Relaxed structures from a DFT study of these cases:
- C on O's site with added H near the interface of amorphous Al2O3 on amorphous InGaZnO4
- C on O's site near the interface of amorphous Al2O3 on amorphous InGaZnO4

They can include metastable forms and reference structures, such as a clean host or a free molecule. Learned potentials proposed many of the starting structures, and made any amorphous part.

A periodic cell (Al52CGa20In20O157Zn20, charge +6), relaxed in r2SCAN:
270
Lattice="11 0 0 0 11 0 0 0 25.6374" pbc="T T T"
O 7.435 9.277 0.293
O 0.347 10.047 0.277
In 2.429 3.863 0.367
Zn 3.354 0.602 0.686
In 9.399 9.356 0.84
Zn 6.347 10.72 0.793
O 5.891 7.067 0.932
O 5.664 3.055 1.125
Ga 5.541 5.018 1.07
In 3.46 7.411 1.073
O 9.15 4.322 1.216
O 3.731 5.328 1.174
In 10.96 6.193 1.178
O 1.334 7.789 1.168
O 10.826 1.198 1.615
O 2.806 2.214 1.638
Zn 10.744 3.102 1.571
O 3.401 9.859 1.558
Zn 1.521 9.648 1.889
O 9.209 7.26 2.178
O 0.731 4.596 2.305
O 5.933 0.206 2.599
Ga 6.01 2.1 2.624
O 8.966 10.289 2.678
O 6.359 5.199 2.843
Zn 8.182 4.233 2.928
In 6.32 7.325 3.032
O 4.24 7.671 2.994
Ga 10.404 0.362 3.199
O 7.726 2.283 3.183
C 9.281 7.481 3.449
Ga 2.892 2.105 3.451
In 4.316 9.85 3.483
O 0.588 9.834 3.59
O 4.696 2.608 3.849
O 1.269 6.88 3.768
Ga 1.446 4.987 3.971
O 3.023 0.394 4.078
O 8.244 7.339 4.156
Ga 0.003 8.12 4.231
In 7.495 10.608 4.154
O 1.752 3.122 4.43
Zn 5.162 4.789 4.43
O 6.115 9.034 4.362
Zn 3.055 7.174 4.507
O 9.078 4.375 4.633
O 10.246 1.384 4.682
O 3.317 5.27 4.735
Zn 8.166 2.512 5.091
Zn 1.909 10.248 5.119
O 3.337 8.874 5.276
Zn 10.782 3.222 5.534
O 6.383 3.715 5.533
O 6.717 0.949 5.636
Ga 5.345 2.17 5.584
O 0.728 4.981 5.769
O 8.757 10.137 5.78
In 7.867 5.293 6.042
O 5.923 6.421 6
O 10.915 8.313 6.041
In 2.597 4.048 6.402
In 5.145 8.383 6.456
O 3.84 2.22 6.59
In 10.024 0.567 6.719
O 9.251 2.551 6.785
Zn 0.194 6.451 6.821
O 1.024 10.724 6.772
In 8.951 8.468 7.004
O 4.744 10.4 7.055
O 1.115 2.707 7.217
Zn 2.298 1.124 7.296
O 9.253 6.397 7.264
In 6.693 10.918 7.629
Zn 5.566 5.463 7.746
O 1.686 7.345 7.655
O 7.014 8.734 7.721
Ga 0.983 9.066 7.752
O 3.961 4.436 7.944
O 7.345 4.548 7.949
O 8.61 0.371 8.352
O 6.082 1.869 8.488
In 8.063 2.648 8.542
Ga 4.391 2.678 8.522
O 4.386 8.166 8.57
O 10.301 8.973 8.616
Ga 4.033 10.104 8.776
O 3.357 1.096 8.977
In 0.327 3.083 9.109
Zn 8.529 5.601 9.081
O 2.207 9.645 9.125
Zn 2.583 7.347 9.297
O 0.132 1.02 9.389
O 9.477 3.868 9.632
O 5.987 6.112 9.561
In 6.319 8.2 9.716
O 5.688 10.329 9.747
Zn 1.821 0.281 10.093
O 1.836 3.96 10.111
O 8.418 7.165 10.227
Ga 10.148 7.948 10.188
In 9.501 0.196 10.368
O 4.606 3.364 10.364
O 0.613 6.9 10.382
Zn 6.062 1.207 10.475
O 7.965 1.69 10.563
Ga 4.806 5.206 10.629
O 3.339 6.446 10.767
Ga 2.972 2.955 11.241
O 9.854 9.395 11.332
O 2.159 1.373 11.621
In 1.306 5.403 11.673
In 9.084 2.98 11.762
O 3.367 9.336 11.863
Zn 7.6 6.421 11.998
Ga 4.232 7.545 12.05
O 5.904 8.471 11.966
O 5.199 1.222 12.183
O 5.447 5.931 12.247
O 10.891 3.797 12.267
O 10.104 1.067 12.372
O 8.081 4.656 12.441
Zn 4.94 10.342 12.395
O 2.941 4.238 12.534
Ga 0.882 1.22 12.933
Ga 9.799 8.973 13.128
O 8.294 7.821 13.255
Ga 2.224 9.095 13.302
O 0.51 8.244 13.423
O 3.203 7.318 13.531
Ga 5.956 1.994 13.635
Zn 4.35 4.899 13.581
O 7.832 2.205 13.69
O 0.696 5.594 13.705
Ga 6.673 8.476 13.818
O 1.433 10.73 13.842
O 5.878 3.794 14.01
Al 0.016 4.025 14.102
Al 7.706 4.123 14.095
O 6.201 10.227 14.056
O 0.772 2.417 14.291
O 9.485 10.024 14.589
Al 0.622 6.997 14.69
In 9.264 1.115 14.834
O 9.376 3.858 14.857
O 7.407 5.623 15.075
O 3.069 9.256 15.067
O 5.296 1.484 15.324
O 5.692 7.651 15.251
O 4.091 5.723 15.389
Al 3.607 7.544 15.352
O 10.164 7.268 15.618
Al 1.879 10.451 15.588
O 3.01 3.414 15.747
Al 6.125 10.959 15.669
O 1.941 6.814 15.8
Al 5.787 5.769 15.894
Al 1.346 2.514 16.04
O 0.614 4.256 16.026
Al 2.393 5.061 16.065
Al 8.606 6.528 16.065
Al 9.786 9.019 16.071
O 7.767 0.347 16.224
O 2.19 0.999 16.257
Al 4.555 2.796 16.349
O 8.14 8.293 16.341
O 0.434 9.678 16.351
O 10.471 1.898 16.491
Al 9.771 3.613 16.683
O 5.703 4.138 16.774
O 5.492 9.797 16.822
Al 6.483 8.275 16.954
O 8.042 2.842 17.241
O 8.906 5.189 17.227
O 3.931 7.698 17.289
O 6.623 6.436 17.41
Al 7.242 4.351 17.626
O 2.683 10.179 17.697
Al 7.849 1.184 17.779
O 4.235 1.943 17.85
O 2.443 5.216 17.835
Al 4.146 9.341 17.858
O 1.488 2.576 18.025
Al 2.584 1.056 18.091
Al 0.945 9.591 18.058
Al 2.688 6.888 18.292
O 10.291 3.546 18.516
O 10.127 9.098 18.522
Al 10.838 1.792 18.626
O 1.316 7.946 18.561
O 6.439 0.58 18.68
Al 1.154 4.278 18.672
O 6.733 8.546 18.738
O 0.815 0.205 18.827
O 9.265 0.831 18.767
O 0.123 5.72 19.117
Al 7.182 6.834 19.16
Al 9.408 5.041 19.273
Al 10.656 7.462 19.27
Al 5.024 1.542 19.393
O 7.428 4.736 19.352
O 8.923 6.837 19.365
Al 9.424 10.302 19.635
O 4.528 9.371 19.651
O 3.314 0.902 19.841
Al 6.35 10.013 19.788
O 3.472 6.743 19.885
O 1.986 4.173 20.294
O 0.403 1.927 20.442
O 5.829 2.854 20.409
O 5.94 6.429 20.377
O 7.952 10.171 20.539
Al 0.92 0.199 20.7
Al 6.078 4.663 20.737
Al 4.805 7.792 20.721
O 5.519 0.363 20.912
O 2.057 9.773 20.873
Al 3.721 10.518 20.928
O 9.647 4.713 21.046
Al 2.961 5.476 20.994
O 0.057 7.523 21.019
O 10.413 10.322 21.059
Al 1.336 2.98 21.438
O 6.135 8.778 21.536
Al 6.437 1.709 21.685
O 4.372 4.665 21.746
Al 0.057 5.745 21.788
Al 1.66 8.197 21.782
O 1.803 6.324 22.01
O 3.596 8.153 22.04
Al 7.587 9.521 22.132
O 8.131 2.133 22.164
Al 8.672 3.87 22.227
O 7.091 4.74 22.267
O 2.719 2.373 22.405
O 0.925 0.466 22.532
O 0.592 4.051 22.57
Al 10.595 10.207 22.842
O 3.805 10.863 22.787
Al 4.104 3.323 22.883
O 9.063 9.02 22.984
O 5.533 2.259 23.119
O 7.04 10.98 23.148
Al 2.409 0.843 23.283
O 10.231 6.045 23.316
O 0.761 8.864 23.3
Al 8.325 1.187 23.718
Al 6.604 5.698 23.67
Al 4.124 7.985 23.676
Al 5.306 10.795 23.727
Al 9.383 7.454 23.791
O 9.225 3.776 23.93
O 5.219 6.67 23.994
O 9.862 0.411 24.176
Al 10.963 4.286 24.172
O 7.709 7.008 24.197
O 5.331 9.143 24.364
O 4.003 3.413 24.645
O 2.8 8.054 24.802
O 2.021 0.764 24.956
Al 5.608 2.519 25.015
Al 1.035 8.465 25.042
O 7.488 1.975 25.087
O 6.587 4.561 25.066
Al 6.468 7.949 25.12
O 5.125 0.727 25.27
O 0.334 2.786 25.262
O 0.993 5.26 25.256
O 10.241 7.765 25.329
Al 0.283 0.931 25.442
Ga 8.201 3.662 25.45

A periodic cell (Al52CGa20In20O157Zn20, charge +6), relaxed in HSE06:
270
Lattice="11 0 0 0 11 0 0 0 25.6374" pbc="T T T"
In 2.424 3.741 0.311
O 7.442 9.218 0.296
O 0.454 10.065 0.285
In 9.403 9.653 0.554
Zn 3.37 0.571 0.734
Zn 6.216 10.559 0.752
O 5.777 7.096 0.917
Ga 5.517 4.887 1.01
In 3.459 7.271 1.047
O 5.669 2.937 1.116
O 3.715 5.202 1.143
In 10.918 6.231 1.142
O 9.108 4.08 1.249
O 1.366 7.731 1.242
Zn 10.785 3.152 1.481
O 10.803 1.24 1.567
O 3.348 9.882 1.678
O 2.811 2.144 1.764
O 8.916 6.573 1.942
Zn 1.469 9.572 1.947
O 0.742 4.672 2.336
O 5.913 0.121 2.553
Ga 6.044 1.993 2.621
O 9.067 10.202 2.627
O 6.303 5.114 2.746
Zn 8.143 4.137 2.943
In 6.181 7.247 2.986
O 4.101 7.557 3.017
C 9.076 6.982 3.118
Ga 10.37 0.508 3.167
O 7.756 2.175 3.193
O 10.256 7.346 3.484
In 4.248 9.741 3.541
Ga 3.015 1.904 3.568
O 0.541 10.01 3.579
O 4.803 2.439 3.928
Ga 1.565 4.625 3.912
O 8.096 7.089 3.935
In 7.439 10.562 4.029
Zn 5.1 4.456 4.179
O 6.058 8.984 4.278
O 3.061 0.243 4.404
Ga 10.202 8.975 4.409
O 1.829 2.91 4.514
O 3.309 5.109 4.578
O 9.034 4.426 4.672
O 10.107 1.232 4.797
Zn 3.455 6.94 4.781
Zn 8.396 2.333 5.059
Zn 1.72 9.744 5.191
O 8.758 9.575 5.297
O 3.389 8.697 5.362
O 6.416 3.866 5.468
O 0.882 5.231 5.548
O 6.876 0.872 5.614
Ga 5.649 2.267 5.875
Zn 10.457 3.906 5.939
In 7.775 5.555 5.915
O 0.155 8.594 5.944
O 5.791 6.549 5.993
In 2.545 3.901 6.419
Zn 3.199 0.503 6.473
O 3.917 2.26 6.528
In 5.28 8.501 6.547
Zn 0.333 6.742 6.636
O 9.181 2.625 6.867
O 1.37 10.79 6.854
In 10.638 1.071 6.97
O 9.358 6.636 7.087
O 4.795 10.514 7.069
O 0.795 3.057 7.216
In 9.118 8.797 7.226
In 6.844 0.034 7.679
Zn 5.529 5.526 7.735
O 1.806 7.462 7.674
O 7.094 8.85 7.713
O 6.155 2.112 7.929
O 3.936 4.439 7.869
O 7.418 4.856 7.852
Ga 1.218 9.189 7.962
O 8.938 10.978 8.022
Ga 4.42 2.728 8.539
In 7.985 2.98 8.512
O 4.556 8.364 8.63
O 10.543 8.972 8.771
Zn 8.742 5.811 8.932
Ga 4.182 10.256 8.907
O 3.625 1.143 9.076
O 0.163 1.191 9.153
Zn 2.93 7.296 9.161
In 0.349 3.308 9.263
O 2.38 9.787 9.273
O 5.884 6.185 9.53
O 9.462 4.018 9.617
O 5.954 10.5 9.658
In 6.418 8.228 9.766
Zn 1.905 0.558 9.901
In 9.634 0.134 10.144
O 2.01 3.941 10.106
O 8.384 7.252 10.187
O 8.024 1.698 10.26
O 4.74 3.401 10.35
Ga 10.197 7.898 10.307
O 0.332 6.554 10.41
Zn 6.245 1.121 10.721
Ga 4.839 5.253 10.695
O 3.341 6.464 10.788
Ga 3.113 2.936 11.28
O 9.83 9.4 11.314
O 2.195 1.401 11.599
In 9.124 2.929 11.724
In 1.357 5.338 11.714
O 3.378 9.36 11.941
O 10.175 1.037 11.99
Zn 7.627 6.375 12.013
O 5.89 8.555 11.951
Ga 4.233 7.578 12.071
O 10.993 3.622 12.23
O 5.224 1.239 12.282
O 5.502 5.997 12.272
O 8.125 4.593 12.418
O 3.028 4.224 12.544
Zn 4.838 10.381 12.614
Ga 0.84 1.225 12.834
Ga 9.771 9.009 13.109
O 8.272 7.849 13.232
Ga 2.186 9.068 13.316
O 0.466 8.225 13.403
O 3.189 7.309 13.536
O 7.902 2.11 13.631
Zn 4.411 4.912 13.614
Ga 6.018 1.988 13.738
O 0.599 5.532 13.673
Ga 6.645 8.47 13.806
O 1.379 10.727 13.799
O 5.943 3.775 14.046
Al 10.983 3.935 14.064
Al 7.731 4.127 14.077
O 6.174 10.214 14.138
O 0.553 2.234 14.345
Al 0.571 6.941 14.64
O 9.48 10.087 14.56
O 9.35 3.781 14.877
In 9.277 1.174 14.973
O 7.42 5.625 15.069
O 2.972 9.234 15.1
O 5.698 7.639 15.265
O 5.315 1.477 15.396
O 4.08 5.705 15.422
Al 3.534 7.511 15.355
O 10.122 7.272 15.565
Al 1.779 10.446 15.556
Al 6.127 10.947 15.749
O 2.982 3.374 15.773
O 1.886 6.751 15.751
Al 5.787 5.758 15.893
O 0.594 4.197 15.967
Al 9.761 9.017 15.991
Al 1.308 2.471 16.078
Al 2.347 5.023 16.074
Al 8.583 6.538 16.088
O 7.77 0.353 16.287
O 2.143 0.953 16.29
Al 4.54 2.793 16.399
O 8.14 8.315 16.362
O 0.365 9.686 16.394
O 10.46 1.9 16.626
Al 9.794 3.639 16.714
O 5.699 4.135 16.804
O 5.473 9.77 16.868
Al 6.477 8.258 16.968
O 8.929 5.193 17.217
O 8.056 2.849 17.284
O 3.869 7.673 17.288
O 6.659 6.42 17.401
Al 7.257 4.364 17.625
Al 7.842 1.203 17.84
O 2.322 5.222 17.842
O 2.643 10.15 17.784
O 4.209 1.919 17.883
Al 4.104 9.306 17.869
Al 2.553 1.02 18.127
O 1.489 2.565 18.057
Al 0.899 9.569 18.108
Al 2.66 6.864 18.328
O 10.336 3.61 18.55
Al 10.83 1.804 18.636
O 1.265 7.891 18.581
O 6.425 0.569 18.707
O 10.145 9.105 18.665
O 9.243 0.872 18.845
Al 1.172 4.246 18.798
O 6.714 8.499 18.76
O 0.78 0.204 18.871
Al 7.203 6.797 19.173
O 8.952 6.793 19.349
Al 4.999 1.513 19.42
O 7.424 4.73 19.357
Al 9.419 5.02 19.368
Al 10.653 7.479 19.415
O 0.194 5.671 19.549
O 4.519 9.34 19.666
Al 9.427 10.336 19.69
Al 6.336 9.982 19.794
O 3.308 0.87 19.876
O 3.515 6.701 19.878
O 2.155 4.084 20.309
O 5.83 2.826 20.431
O 5.976 6.405 20.417
O 0.43 1.951 20.47
O 7.936 10.129 20.543
Al 0.89 0.222 20.744
Al 4.819 7.761 20.724
Al 6.089 4.639 20.757
O 5.519 0.324 20.937
O 2.003 9.773 20.918
Al 3.687 10.46 20.932
Al 2.988 5.468 21.024
O 9.547 4.682 21.119
O 10.969 7.638 21.143
O 10.352 10.437 21.143
Al 1.395 2.978 21.453
O 6.134 8.746 21.566
Al 6.443 1.669 21.677
Al 0.066 5.782 21.651
O 4.407 4.656 21.792
Al 1.616 8.16 21.795
O 1.818 6.323 21.986
O 3.6 8.148 22.037
Al 7.6 9.475 22.13
O 8.132 2.07 22.202
Al 8.65 3.805 22.279
O 7.067 4.662 22.314
O 2.74 2.345 22.444
O 0.616 4.07 22.52
O 0.895 0.471 22.622
O 3.786 10.812 22.781
Al 4.14 3.285 22.88
Al 10.614 10.155 22.863
O 9.069 9.01 23.03
O 5.528 2.167 23.123
O 7.053 10.91 23.167
Al 2.426 0.814 23.291
O 10.299 6.035 23.311
O 0.795 8.866 23.356
Al 8.303 1.11 23.728
Al 6.614 5.671 23.676
Al 4.125 7.969 23.669
Al 5.304 10.756 23.674
Al 9.426 7.429 23.793
O 9.261 3.753 23.957
O 5.246 6.668 24.002
Al 10.978 4.395 24.091
O 7.738 6.97 24.195
O 9.817 0.321 24.331
O 5.328 9.124 24.374
O 4.045 3.366 24.65
O 2.822 8.016 24.84
O 2.099 0.795 24.977
Al 5.606 2.404 25.007
O 7.465 1.924 25.059
O 6.609 4.552 25.092
Al 6.465 7.902 25.097
Al 1.072 8.466 25.074
O 5.096 0.65 25.246
O 0.459 2.798 25.226
O 0.972 5.244 25.309
Al 0.372 0.95 25.436
Ga 8.193 3.588 25.434
O 10.251 7.836 25.352

A periodic cell (Al52CGa20In20O157Zn20, charge +4), relaxed in HSE06:
270
Lattice="11 0 0 0 11 0 0 0 25.6374" pbc="T T T"
In 2.444 3.848 0.331
O 7.471 9.265 0.274
O 0.365 10.052 0.289
Zn 3.385 0.605 0.682
In 9.431 9.333 0.811
Zn 6.369 10.696 0.781
O 5.924 7.071 0.905
In 3.506 7.409 1.03
O 5.695 3.042 1.132
Ga 5.547 4.992 1.087
O 3.747 5.331 1.115
O 1.39 7.798 1.148
O 9.149 4.302 1.24
In 0.043 6.205 1.172
Zn 10.763 3.124 1.53
O 3.438 9.856 1.536
O 10.868 1.216 1.601
O 2.86 2.23 1.623
Zn 1.559 9.647 1.893
O 9.303 7.263 2.113
O 0.761 4.601 2.3
O 5.973 0.191 2.585
Ga 6.035 2.087 2.639
O 8.996 10.305 2.636
O 6.337 5.199 2.862
Zn 8.179 4.255 2.953
In 6.333 7.309 2.983
O 4.262 7.664 2.954
Ga 10.444 0.357 3.171
O 7.741 2.311 3.183
Ga 2.94 2.076 3.436
C 9.323 7.492 3.381
In 4.338 9.835 3.458
O 0.606 9.816 3.581
O 1.289 6.854 3.76
O 4.732 2.528 3.878
O 3.001 0.341 4.002
Ga 1.497 4.958 3.97
O 8.266 7.375 4.039
In 7.537 10.58 4.131
Ga 0.029 8.1 4.224
O 6.149 9.014 4.299
O 1.808 3.096 4.401
Zn 3.081 7.155 4.483
Zn 5.225 4.849 4.6
O 10.314 1.379 4.65
O 9.014 4.41 4.685
O 3.332 5.25 4.75
Zn 8.073 2.534 5.107
Zn 1.947 10.226 5.144
O 3.402 8.859 5.241
Zn 10.697 3.241 5.535
O 6.768 0.924 5.586
Ga 5.327 2.076 5.625
O 6.35 3.651 5.665
O 0.747 4.904 5.749
O 8.799 10.112 5.744
O 5.979 6.368 6.003
O 10.94 8.254 6.021
In 7.885 5.253 6.192
In 2.575 3.9 6.368
In 5.282 8.404 6.352
In 10.045 0.563 6.632
O 3.797 2.088 6.588
O 9.203 2.529 6.748
Zn 0.251 6.385 6.825
O 1.012 10.648 6.789
O 4.893 10.444 6.929
In 9.033 8.435 6.98
O 1.056 2.592 7.241
O 9.324 6.367 7.292
Zn 2.24 1.038 7.449
O 7.103 8.724 7.633
In 6.82 10.894 7.611
O 1.663 7.287 7.721
O 3.968 4.334 7.837
Ga 1.01 9.008 7.833
Zn 5.583 5.39 7.86
O 7.432 4.623 8.133
O 8.733 0.387 8.338
O 6.133 1.838 8.445
O 4.53 8.229 8.359
Ga 4.422 2.627 8.514
In 8.069 2.65 8.55
O 10.306 8.917 8.644
Ga 4.143 10.151 8.618
O 3.428 1.03 9.018
Zn 2.97 7.316 9.049
O 2.356 9.602 9.037
In 0.393 2.844 9.198
Zn 8.951 5.542 9.195
O 0.339 0.825 9.637
O 9.562 3.663 9.639
O 5.579 6.139 9.625
In 6.296 8.14 9.633
O 5.776 10.295 9.644
O 1.857 3.876 10.071
O 8.142 7.189 10.177
Ga 9.907 7.914 10.183
O 4.597 3.318 10.311
O 10.757 6.34 10.309
In 9.554 0.19 10.403
Zn 2.076 10.98 10.394
Zn 6.105 1.124 10.482
O 7.998 1.624 10.584
Ga 4.524 5.172 10.803
O 3.072 6.562 10.778
Ga 3 2.887 11.216
O 9.751 9.355 11.324
In 1.156 5.321 11.515
O 2.214 1.359 11.745
In 9.067 2.958 11.802
O 3.135 9.533 11.843
Zn 7.399 6.349 11.952
Ga 4.088 7.584 12.024
O 5.683 8.592 11.992
O 5.219 1.23 12.187
O 10.926 3.657 12.238
O 3.136 4.377 12.268
O 5.341 6.042 12.277
O 8.024 4.621 12.416
O 10.06 1.031 12.505
Zn 4.805 10.391 12.456
Ga 0.854 1.264 12.975
Ga 9.683 8.902 13.111
O 8.14 7.816 13.197
O 0.438 8.242 13.351
Ga 2.136 9.161 13.361
O 3.134 7.459 13.547
Zn 4.329 4.905 13.643
O 0.746 5.552 13.593
Ga 5.933 1.998 13.667
O 7.805 2.2 13.729
Ga 6.529 8.487 13.766
O 1.315 10.756 13.942
O 5.849 3.785 14.033
Al 0.025 4.01 14.041
Al 7.671 4.12 14.079
O 6.13 10.243 14.1
O 0.885 2.481 14.304
Al 0.616 6.954 14.565
O 9.424 9.98 14.563
In 9.236 1.074 14.806
O 9.379 3.903 14.807
O 7.363 5.607 15.089
O 3.003 9.304 15.134
O 5.679 7.668 15.284
O 5.268 1.491 15.366
O 4.046 5.764 15.405
Al 3.529 7.577 15.364
O 10.128 7.24 15.46
Al 1.805 10.467 15.665
Al 6.097 10.968 15.703
O 3.002 3.45 15.802
O 1.871 6.816 15.753
Al 5.747 5.792 15.912
O 0.589 4.282 16.005
Al 8.605 6.505 16.012
Al 9.779 8.968 15.982
Al 1.339 2.541 16.057
Al 2.33 5.086 16.087
O 7.748 0.355 16.233
O 2.158 1.013 16.311
O 10.447 1.92 16.446
Al 4.542 2.812 16.389
O 8.179 8.252 16.397
O 0.358 9.667 16.42
Al 9.781 3.644 16.637
O 5.675 4.16 16.805
O 5.487 9.791 16.86
Al 6.501 8.275 16.964
O 8.041 2.87 17.226
O 8.915 5.208 17.196
O 3.856 7.706 17.293
O 6.595 6.439 17.426
Al 7.248 4.385 17.6
O 2.63 10.17 17.745
Al 7.847 1.217 17.771
O 4.212 1.948 17.887
O 2.334 5.263 17.852
Al 4.109 9.342 17.85
O 1.47 2.599 18.042
Al 2.553 1.061 18.127
Al 0.887 9.578 18.132
Al 2.665 6.899 18.341
O 10.31 3.606 18.502
Al 10.834 1.834 18.637
O 1.263 7.909 18.602
O 6.442 0.603 18.687
O 10.144 9.121 18.69
O 0.789 0.232 18.849
O 9.259 0.887 18.776
Al 1.157 4.279 18.772
O 6.74 8.536 18.755
Al 7.199 6.821 19.156
O 7.42 4.736 19.337
Al 9.406 5.023 19.332
O 8.943 6.801 19.34
Al 5.013 1.534 19.419
Al 10.637 7.487 19.416
O 0.176 5.681 19.502
O 4.526 9.372 19.642
Al 9.429 10.378 19.682
Al 6.348 10.014 19.786
O 3.301 0.886 19.871
O 3.531 6.725 19.876
O 2.142 4.112 20.295
O 0.433 1.979 20.44
O 5.832 2.848 20.434
O 5.987 6.432 20.409
O 7.941 10.208 20.541
Al 0.916 0.244 20.719
Al 6.095 4.662 20.749
Al 4.836 7.793 20.707
O 5.516 0.358 20.916
O 2.014 9.776 20.875
Al 3.697 10.474 20.938
Al 2.993 5.488 21.012
O 9.556 4.684 21.082
O 10.962 7.636 21.137
O 10.368 10.476 21.122
Al 1.402 2.989 21.444
O 6.159 8.794 21.522
Al 0.068 5.782 21.647
Al 6.453 1.69 21.686
O 4.411 4.684 21.776
Al 1.604 8.188 21.782
O 1.824 6.349 21.966
O 3.623 8.2 22.01
Al 7.61 9.534 22.125
O 8.136 2.126 22.183
Al 8.652 3.854 22.271
O 7.072 4.712 22.303
O 2.759 2.385 22.44
O 0.957 0.507 22.544
O 0.613 4.074 22.508
O 3.814 10.858 22.791
Al 4.153 3.325 22.885
Al 10.615 10.242 22.861
O 9.076 9.046 23
O 5.547 2.217 23.128
O 7.062 10.987 23.144
Al 2.439 0.853 23.293
O 10.287 6.033 23.27
O 0.791 8.919 23.324
Al 4.155 8.026 23.642
Al 8.341 1.187 23.724
Al 6.626 5.707 23.68
Al 9.447 7.454 23.739
Al 5.328 10.823 23.708
O 9.25 3.791 23.949
O 5.264 6.719 23.979
Al 10.987 4.37 24.098
O 9.884 0.435 24.194
O 7.758 7.008 24.168
O 5.368 9.169 24.347
O 4.05 3.414 24.645
O 2.841 8.071 24.783
O 2.045 0.76 24.961
Al 5.636 2.506 25.024
Al 1.072 8.489 25.039
O 7.509 1.99 25.081
O 6.61 4.582 25.087
Al 6.502 7.95 25.083
O 0.389 2.813 25.235
O 1.025 5.266 25.243
O 5.155 0.723 25.269
O 10.293 7.763 25.293
Al 0.313 0.954 25.439
Ga 8.22 3.675 25.459
